Calculated properties

TPSS predicts that Mg3ZnCd2Te6 [P31m] (remark: doubtful: it includes the strain energy of another functional's geometry) has a MgZnTe2–MgCdTe2 mixing energy (P3m1 endmembers as reference) of -3.377 meV/atom.